First-principles data

Calculations on amorphous Ga2O3 with r2SCAN (remark: a learned potential made the glass) yield a fraction of O with CN = 2 of 2 %, a fraction of O with CN = 3 of 89 %, a fraction of O with CN = 4 of 9 % and a fraction of O with CN = 5 of 0 %.